Simulation summary

a-In–Ga–Zn–O with cation ratio In:Ga:Zn = 2:3:1, O atom (neighbours Zn at 2.01 Å (which has 3 O), In at 2.12 Å (5 O), In at 2.15 Å (6 O), In at 2.30 Å (6 O); 2.71 Å from the defect) at an O vacancy (charge 0; the missing O was bonded to 2 In, 1 Ga and 1 Zn; nearest metals Zn at 1.6 Å, Ga at 1.7 Å, In at 2.4 Å, In at 2.6 Å and In at 3.5 Å), spectrum broadened by 1 eV, photon energies calibrated using the experimental ZnO peak by r²SCAN with half a core hole (remark: such values missed their lab check; a learned potential made the glass) → O K-edge onset energy (σ = 0.25 Mb) 531.39 eV, intensity-weighted mean energy of the O K-edge absorption (528–548 eV) 538.36 eV, E_peak (O K-edge XAS, peak 1 of 3) 533.5 eV, E_peak (O K-edge XAS, 2nd of 3 peaks) 538.6 eV, hν at O K-edge XAS peak 3 of 3 544.7 eV
amorphous InGaZnO4 of low density (4.75 g/cm³), O atom (neighbours Ga at 1.93 Å (which has 5 O), Zn at 2.09 Å (4 O), Zn at 2.09 Å (4 O), In at 2.17 Å (6 O)), defect-free, quenched sample 7, 1 eV broadening, energy scale calibrated to ZnO's measured peak by r²SCAN with a full core hole (remark: such values missed their lab check; a learned potential made the glass) → O K-edge onset energy (σ = 0.25 Mb) 531.98 eV, intensity-weighted mean energy of the O K-edge absorption (528–548 eV) 538.63 eV, E_peak (O K-edge XAS, peak 1 of 3) 534.9 eV, E_peak (O K-edge XAS, 2nd of 3 peaks) 538.5 eV, hν at O K-edge XAS peak 3 of 3 542.9 eV
a-In–Ga–Zn–O with cation ratio In:Ga:Zn = 4:1:1, O atom (of a hydroxyl; neighbours Ga at 2.05 Å (which has 6 O), In at 2.26 Å (5 O), In at 2.34 Å (6 O); H at 0.991 Å; 0.99 Å from the defect) at interstitial H (charge +1; as a hydroxyl; nearest metals Ga at 2.7 Å, In at 2.7 Å, In at 2.8 Å, In at 2.9 Å and In at 3.0 Å), spectrum broadened by 1 eV, photon energies calibrated using the experimental ZnO peak by r²SCAN with a full core hole (remark: such values missed their lab check; a learned potential made the glass; includes a lasting rearrangement of the glass) → O K-edge onset energy (σ = 0.25 Mb) 532.92 eV, intensity-weighted mean energy of the O K-edge absorption (528–548 eV) 539.50 eV, E_peak (O K-edge XAS, peak 1 of 4) 536.6 eV, E_peak (O K-edge XAS, 2nd of 4 peaks) 538.1 eV, hν at O K-edge XAS peak 3 of 4 540.2 eV, X-ray absorption peak energy Ep (O K edge, 4th of 4 peaks) 542.2 eV
a-In–Ga–Zn–O with cation ratio In:Ga:Zn = 2:1:2, O atom (neighbours In at 2.09 Å (which has 4 O), In at 2.12 Å (5 O), Zn at 2.17 Å (4 O), In at 2.18 Å (5 O); 2.32 Å from the defect) at an O vacancy (charge +2; the missing O was bonded to 2 In, 1 Ga and 1 Zn; nearest metals Ga at 2.1 Å, Zn at 2.4 Å, In at 2.4 Å, In at 2.7 Å and Ga at 3.0 Å), spectrum broadened by 1 eV, photon energies calibrated using the experimental ZnO peak by r²SCAN with a full core hole (remark: such values missed their lab check; a learned potential made the glass; includes a lasting rearrangement of the glass) → O K-edge onset energy (σ = 0.25 Mb) 531.74 eV, intensity-weighted mean energy of the O K-edge absorption (528–548 eV) 538.34 eV, E_peak (O K-edge XAS, peak 1 of 3) 532.9 eV, E_peak (O K-edge XAS, 2nd of 3 peaks) 537.5 eV, hν at O K-edge XAS peak 3 of 3 542.6 eV
a-GaZnO (Ga:Zn = 2:1), O atom (neighbours Ga at 1.87 Å (which has 4 O), Ga at 1.88 Å (5 O), Zn at 1.96 Å (3 O)), quenched structure 4, no defects, broadening of 1 eV, energy axis shifted so the ZnO peak matches experiment by r²SCAN with half a core hole (remark: such values missed their lab check; a learned potential made the glass) → O K-edge onset energy (σ = 0.25 Mb) 532.83 eV, intensity-weighted mean energy of the O K-edge absorption (528–548 eV) 539.04 eV, E_peak (O K-edge XAS, peak 1 of 3) 535.2 eV, E_peak (O K-edge XAS, 2nd of 3 peaks) 538.1 eV, hν at O K-edge XAS peak 3 of 3 544.0 eV
amorphous Ga2O3, random O atom, defect-free by r²SCAN with a full core hole (remark: such values missed their lab check; a learned potential made the glass) → mean O K-edge absorption onset over the 5 sites bonded to 4 Ga (cross-section threshold 0.25 Mb, 1 eV broadening, calibrated to the measured ZnO peak) 532.86 eV, centroid of the O K-edge X-ray absorption spectrum between 528 and 548 eV, broadened by 1 eV, aligned to the experimental peak of ZnO and averaged over 64 sites 538.93 eV, spectral centre of mass of the O K-edge absorption (528 to 548 eV, 1 eV smearing, calibrated using the measured peak of ZnO, minimum among 64 sites) 538.25 eV, spectral centre of mass of the O K-edge absorption (528 to 548 eV, 1 eV smearing, calibrated using the measured peak of ZnO, maximum among 64 sites) 539.37 eV, 1σ scatter in the centre of gravity of the oxygen K-edge absorption among 64 sites 0.23 eV, normalized first moment of the O K-edge absorption spectrum over 528–548 eV (1 eV broadening, calibrated to the measured ZnO peak, 3-site average for O bound to 2 Ga) 538.41 eV
a-InGaO (In:Ga = 2:1), hydroxyl's O at interstitial H (charge +1) by r²SCAN with half a core hole (remark: such values missed their lab check; a learned potential made the glass; some sites include a lasting rearrangement of the glass) → site-averaged O K-edge XANES onset energy (33 sites, 0.25 Mb cross-section criterion, 1 eV broadening, energy scale aligned with the measured ZnO peak) 533.43 eV, lowest site-resolved O K-edge NEXAFS onset (33 sites, threshold of 0.25 Mb, spectra broadened by 1 eV and calibrated to the experimental peak of ZnO) 532.55 eV, maximum O K-edge absorption onset over 33 sites (cross-section threshold 0.25 Mb, 1 eV broadening, calibrated to the measured ZnO peak) 534.42 eV, 1σ dispersion in the onset position of the oxygen K absorption edge over 33 sites 0.47 eV, mean O K-edge absorption onset over the 7 sites bonded to 2 In (cross-section threshold 0.25 Mb, 1 eV broadening, calibrated to the measured ZnO peak) 532.94 eV, mean O K-edge absorption threshold energy over the 4 sites coordinated to 2 In and 1 Ga (defined at 0.25 Mb, 1 eV broadening, energy axis calibrated on the measured ZnO peak) 533.56 eV
a-In–Ga–Zn–O with cation ratio In:Ga:Zn = 1:4:1, O atom (neighbours Ga at 1.92 Å (which has 4 O), Zn at 1.95 Å (4 O), Ga at 2.00 Å (5 O), Ga at 2.01 Å (4 O); 2.87 Å from the defect) at an O vacancy (charge 0; the missing O was bonded to 2 Ga; nearest metals Ga at 1.7 Å, Ga at 1.7 Å, Zn at 2.7 Å, Ga at 2.9 Å and Zn at 3.1 Å), spectrum broadened by 1 eV, photon energies calibrated using the experimental ZnO peak by r²SCAN with a full core hole (remark: such values missed their lab check; a learned potential made the glass) → O K-edge onset energy (σ = 0.25 Mb) 532.78 eV, intensity-weighted mean energy of the O K-edge absorption (528–548 eV) 539.08 eV, E_peak (O K-edge XAS, peak 1 of 2) 535.1 eV, E_peak (O K-edge XAS, 2nd of 2 peaks) 539.4 eV
amorphous Ga-Zn oxide (Ga:Zn = 1:2), O atom (neighbours Zn at 1.85 Å (which has 3 O), Ga at 1.87 Å (4 O), Ga at 1.91 Å (4 O); 1.99 Å from the defect) at an O vacancy (charge +2; the missing O was bonded to 1 Ga and 2 Zn; nearest metals Zn at 1.8 Å, Ga at 1.9 Å, Zn at 2.2 Å, Ga at 3.1 Å and Zn at 3.4 Å), 1 eV broadening, energy scale calibrated to ZnO's measured peak by LAK with a full core hole on r²SCAN geometries (remark: such values missed their lab check; a learned potential made the glass; includes a lasting rearrangement of the glass) → O K-edge onset energy (σ = 0.25 Mb) 532.20 eV, intensity-weighted mean energy of the O K-edge absorption (528–548 eV) 538.80 eV, E_peak (O K-edge XAS, peak 1 of 2) 533.4 eV, E_peak (O K-edge XAS, 2nd of 2 peaks) 537.0 eV
a-InZnO (In:Zn = 1:3), O atom (neighbours In at 2.16 Å (which has 5 O), In at 2.21 Å (5 O), In at 2.32 Å (5 O), Zn at 2.48 Å (5 O); 1.65 Å from the defect) at an O vacancy (charge +2; the missing O was bonded to 3 In and 1 Zn; nearest metals In at 2.0 Å, Zn at 2.3 Å, In at 2.4 Å, In at 2.7 Å and In at 3.5 Å), spectrum broadened by 1 eV, photon energies calibrated using the experimental ZnO peak by r²SCAN with a full core hole (remark: such values missed their lab check; a learned potential made the glass; includes a lasting rearrangement of the glass) → O K-edge onset energy (σ = 0.25 Mb) 530.91 eV, intensity-weighted mean energy of the O K-edge absorption (528–548 eV) 537.49 eV, E_peak (O K-edge XAS, peak 1 of 3) 532.3 eV, E_peak (O K-edge XAS, 2nd of 3 peaks) 534.3 eV, hν at O K-edge XAS peak 3 of 3 537.9 eV
amorphous In-Zn oxide (In:Zn = 1:1), O atom (neighbours Zn at 1.93 Å (which has 4 O), Zn at 1.95 Å (4 O), Zn at 2.17 Å (4 O), In at 2.20 Å (5 O); 2.61 Å from the defect) at an O vacancy (charge +2; the missing O was bonded to 1 In and 3 Zn; nearest metals In at 1.9 Å, Zn at 2.2 Å, Zn at 2.6 Å, Zn at 3.0 Å and Zn at 3.3 Å), 1 eV broadening, energy scale calibrated to ZnO's measured peak by r²SCAN with a full core hole (remark: such values missed their lab check; a learned potential made the glass; includes a lasting rearrangement of the glass) → O K-edge onset energy (σ = 0.25 Mb) 531.66 eV, intensity-weighted mean energy of the O K-edge absorption (528–548 eV) 538.51 eV, E_peak (O K-edge XAS, peak 1 of 4) 534.8 eV, E_peak (O K-edge XAS, 2nd of 4 peaks) 537.3 eV, hν at O K-edge XAS peak 3 of 4 543.2 eV, X-ray absorption peak energy Ep (O K edge, 4th of 4 peaks) 546.3 eV
a-In–Ga–Zn–O with cation ratio In:Ga:Zn = 3:2:1, O atom (neighbours Ga at 1.83 Å (which has 4 O), Zn at 2.00 Å (5 O), In at 2.38 Å (6 O), In at 2.38 Å (5 O); 2.33 Å from the defect) at an O vacancy (charge +2; the missing O was bonded to 1 In, 1 Ga and 2 Zn; nearest metals Ga at 2.3 Å, Zn at 2.3 Å, Zn at 2.5 Å, In at 2.6 Å and Zn at 3.1 Å), spectrum broadened by 1 eV, photon energies calibrated using the experimental ZnO peak by LAK with a full core hole on r²SCAN geometries (remark: such values missed their lab check; a learned potential made the glass) → O K-edge onset energy (σ = 0.25 Mb) 532.01 eV, intensity-weighted mean energy of the O K-edge absorption (528–548 eV) 538.15 eV, E_peak (O K-edge XAS, peak 1 of 3) 533.9 eV, E_peak (O K-edge XAS, 2nd of 3 peaks) 539.3 eV, hν at O K-edge XAS peak 3 of 3 543.0 eV
a-InZnO (In:Zn = 2:1), O atom (neighbours Zn at 2.07 Å (which has 4 O), Zn at 2.07 Å (4 O), In at 2.10 Å (5 O), In at 2.11 Å (6 O)), quenched structure 2, no defects, broadening of 1 eV, energy axis shifted so the ZnO peak matches experiment by r²SCAN with a full core hole (remark: such values missed their lab check; a learned potential made the glass) → O K-edge onset energy (σ = 0.25 Mb) 531.23 eV, intensity-weighted mean energy of the O K-edge absorption (528–548 eV) 538.70 eV, E_peak (O K-edge XAS, peak 1 of 4) 533.0 eV, E_peak (O K-edge XAS, 2nd of 4 peaks) 537.2 eV, hν at O K-edge XAS peak 3 of 4 539.1 eV, X-ray absorption peak energy Ep (O K edge, 4th of 4 peaks) 544.4 eV
a-In–Ga–Zn–O with cation ratio In:Ga:Zn = 1:3:2, O atom (neighbours Ga at 1.91 Å (which has 4 O), Zn at 1.96 Å (4 O), Zn at 2.11 Å (4 O), In at 2.20 Å (5 O); 2.18 Å from the defect) at an O vacancy (charge +2; the missing O was bonded to 3 Ga and 1 Zn; nearest metals Ga at 2.1 Å, Ga at 2.3 Å, Ga at 2.3 Å, Zn at 2.4 Å and Ga at 3.0 Å), spectrum broadened by 1 eV, photon energies calibrated using the experimental ZnO peak by r²SCAN with a full core hole (remark: such values missed their lab check; a learned potential made the glass) → O K-edge onset energy (σ = 0.25 Mb) 532.14 eV, intensity-weighted mean energy of the O K-edge absorption (528–548 eV) 538.63 eV, E_peak (O K-edge XAS, peak 1 of 3) 534.4 eV, E_peak (O K-edge XAS, 2nd of 3 peaks) 537.0 eV, hν at O K-edge XAS peak 3 of 3 543.9 eV
a-InGaO (In:Ga = 1:5), O atom (of a hydroxyl; neighbours Ga at 1.89 Å (which has 4 O), Ga at 1.90 Å (4 O); H at 1.018 Å; 1.02 Å from the defect) at interstitial H (charge +1; as a hydroxyl; nearest metals Ga at 2.3 Å, Ga at 2.5 Å, Ga at 2.6 Å, Ga at 3.0 Å and Ga at 3.2 Å), spectrum broadened by 1 eV, photon energies calibrated using the experimental ZnO peak by LAK with a full core hole on r²SCAN geometries (remark: such values missed their lab check; a learned potential made the glass) → O K-edge onset energy (σ = 0.25 Mb) 534.11 eV, intensity-weighted mean energy of the O K-edge absorption (528–548 eV) 539.77 eV, E_peak (O K-edge XAS, peak 1 of 2) 536.2 eV, E_peak (O K-edge XAS, 2nd of 2 peaks) 539.8 eV
a-GaZnO (Ga:Zn = 1:1), O atom (of a hydroxyl; neighbours Ga at 1.83 Å (which has 4 O), Zn at 2.00 Å (4 O); H at 1.035 Å; 1.04 Å from the defect) at interstitial H (charge +1; as a hydroxyl; nearest metals Ga at 2.3 Å, Zn at 2.3 Å, Ga at 2.4 Å, Ga at 2.6 Å and Zn at 2.8 Å), spectrum broadened by 1 eV, photon energies calibrated using the experimental ZnO peak by LAK with a full core hole on r²SCAN geometries (remark: such values missed their lab check; a learned potential made the glass) → O K-edge onset energy (σ = 0.25 Mb) 533.60 eV, intensity-weighted mean energy of the O K-edge absorption (528–548 eV) 539.74 eV, O K-edge absorption peak energy (single peak) 540.3 eV
a-InZnO (In:Zn = 5:1), O atom (neighbours In at 2.08 Å (which has 5 O), Zn at 2.11 Å (4 O), In at 2.20 Å (5 O), In at 2.36 Å (6 O); 2.85 Å from the defect) at an O vacancy (charge 0; the missing O was bonded to 2 In and 1 Zn; nearest metals Zn at 1.7 Å, In at 2.1 Å, In at 2.5 Å, Zn at 2.7 Å and In at 3.0 Å), spectrum broadened by 1 eV, photon energies calibrated using the experimental ZnO peak by LAK with a full core hole on r²SCAN geometries (remark: such values missed their lab check; a learned potential made the glass; it may ionize in a larger cell) → O K-edge onset energy (σ = 0.25 Mb) 531.48 eV, intensity-weighted mean energy of the O K-edge absorption (528–548 eV) 538.12 eV, E_peak (O K-edge XAS, peak 1 of 3) 533.4 eV, E_peak (O K-edge XAS, 2nd of 3 peaks) 538.4 eV, hν at O K-edge XAS peak 3 of 3 544.7 eV
a-In–Ga–Zn–O with cation ratio In:Ga:Zn = 2:1:1, O atom (neighbours Ga at 1.90 Å (which has 4 O), In at 2.12 Å (5 O), In at 2.29 Å (6 O), In at 2.32 Å (5 O)), quenched structure 5, no defects, broadening of 1 eV, energy axis shifted so the ZnO peak matches experiment by r²SCAN with a full core hole (remark: such values missed their lab check; a learned potential made the glass) → O K-edge onset energy (σ = 0.25 Mb) 532.23 eV, intensity-weighted mean energy of the O K-edge absorption (528–548 eV) 538.27 eV, E_peak (O K-edge XAS, peak 1 of 2) 533.7 eV, E_peak (O K-edge XAS, 2nd of 2 peaks) 538.6 eV
glassy In2O3, O atom (neighbours In at 2.07 Å (which has 5 O), In at 2.12 Å (6 O), In at 2.15 Å (6 O); 2.21 Å from the defect) at an O vacancy (charge +2; the missing O was bonded to 3 In; nearest metals In at 2.0 Å, In at 2.1 Å, In at 2.2 Å, In at 3.4 Å and In at 3.6 Å), spectrum broadened by 1 eV, photon energies calibrated using the experimental ZnO peak by r²SCAN with a full core hole (remark: such values missed their lab check; a learned potential made the glass) → O K-edge onset energy (σ = 0.25 Mb) 531.42 eV, intensity-weighted mean energy of the O K-edge absorption (528–548 eV) 537.86 eV, E_peak (O K-edge XAS, peak 1 of 2) 533.2 eV, E_peak (O K-edge XAS, 2nd of 2 peaks) 536.5 eV
a-In–Ga–Zn–O with cation ratio In:Ga:Zn = 2:1:3, O atom (neighbours Zn at 1.95 Å (which has 4 O), Zn at 1.98 Å (4 O), Zn at 1.98 Å (4 O), Zn at 2.04 Å (4 O)), quenched structure 4, no defects, broadening of 1 eV, energy axis shifted so the ZnO peak matches experiment by r²SCAN with a full core hole (remark: such values missed their lab check; a learned potential made the glass) → O K-edge onset energy (σ = 0.25 Mb) 531.95 eV, intensity-weighted mean energy of the O K-edge absorption (528–548 eV) 538.60 eV, E_peak (O K-edge XAS, peak 1 of 3) 533.7 eV, E_peak (O K-edge XAS, 2nd of 3 peaks) 537.5 eV, hν at O K-edge XAS peak 3 of 3 543.9 eV
a-InGaO (In:Ga = 1:1), O atom (of a hydroxyl; neighbours Ga at 2.15 Å (which has 5 O), In at 2.16 Å (5 O), In at 2.35 Å (6 O); H at 0.979 Å; 0.98 Å from the defect) at interstitial H (charge +1; as a hydroxyl; nearest metals Ga at 2.5 Å, In at 2.6 Å, In at 2.9 Å, Ga at 3.1 Å and Ga at 3.2 Å), spectrum broadened by 1 eV, photon energies calibrated using the experimental ZnO peak by r²SCAN with a full core hole (remark: such values missed their lab check; a learned potential made the glass) → O K-edge onset energy (σ = 0.25 Mb) 533.55 eV, intensity-weighted mean energy of the O K-edge absorption (528–548 eV) 539.14 eV, E_peak (O K-edge XAS, peak 1 of 2) 536.6 eV, E_peak (O K-edge XAS, 2nd of 2 peaks) 539.7 eV
a-In–Ga–Zn–O with cation ratio In:Ga:Zn = 3:1:1, O atom (of a hydroxyl; neighbours In at 2.18 Å (which has 6 O), In at 2.21 Å (6 O), In at 2.44 Å (6 O); H at 0.994 Å; 0.99 Å from the defect) at interstitial H (charge +1; as a hydroxyl; nearest metals Zn at 2.2 Å, In at 2.4 Å, In at 2.6 Å, Ga at 2.6 Å and In at 2.9 Å), spectrum broadened by 1 eV, photon energies calibrated using the experimental ZnO peak by r²SCAN with half a core hole (remark: such values missed their lab check; a learned potential made the glass) → O K-edge onset energy (σ = 0.25 Mb) 533.14 eV, intensity-weighted mean energy of the O K-edge absorption (528–548 eV) 540.04 eV, E_peak (O K-edge XAS, peak 1 of 3) 534.7 eV, E_peak (O K-edge XAS, 2nd of 3 peaks) 539.5 eV, hν at O K-edge XAS peak 3 of 3 545.8 eV
a-In–Ga–Zn–O with cation ratio In:Ga:Zn = 5:1:6, O atom (of a hydroxyl; neighbours In at 2.18 Å (which has 5 O), In at 2.22 Å (6 O), In at 2.55 Å (6 O); H at 0.971 Å; 0.97 Å from the defect) at interstitial H (charge +1; as a hydroxyl; nearest metals In at 2.6 Å, In at 2.7 Å, In at 2.7 Å, Zn at 2.9 Å and Ga at 2.9 Å), spectrum broadened by 1 eV, photon energies calibrated using the experimental ZnO peak by r²SCAN with a full core hole (remark: such values missed their lab check; a learned potential made the glass; includes a lasting rearrangement of the glass) → O K-edge onset energy (σ = 0.25 Mb) 533.22 eV, intensity-weighted mean energy of the O K-edge absorption (528–548 eV) 539.06 eV, E_peak (O K-edge XAS, peak 1 of 3) 535.4 eV, E_peak (O K-edge XAS, 2nd of 3 peaks) 538.6 eV, hν at O K-edge XAS peak 3 of 3 541.3 eV
amorphous In-Zn oxide (In:Zn = 1:2), O atom (of a hydroxyl; neighbours Zn at 1.99 Å (which has 4 O), Zn at 2.00 Å (4 O), Zn at 2.15 Å (4 O); H at 0.987 Å; 0.99 Å from the defect) at interstitial H (charge +1; as a hydroxyl; nearest metals Zn at 2.3 Å, Zn at 2.5 Å, Zn at 2.5 Å, In at 2.6 Å and Zn at 2.7 Å), 1 eV broadening, energy scale calibrated to ZnO's measured peak by LAK with a full core hole on r²SCAN geometries (remark: such values missed their lab check; a learned potential made the glass) → O K-edge onset energy (σ = 0.25 Mb) 533.73 eV, intensity-weighted mean energy of the O K-edge absorption (528–548 eV) 539.72 eV, E_peak (O K-edge XAS, peak 1 of 4) 535.8 eV, E_peak (O K-edge XAS, 2nd of 4 peaks) 539.6 eV, hν at O K-edge XAS peak 3 of 4 543.9 eV, X-ray absorption peak energy Ep (O K edge, 4th of 4 peaks) 546.1 eV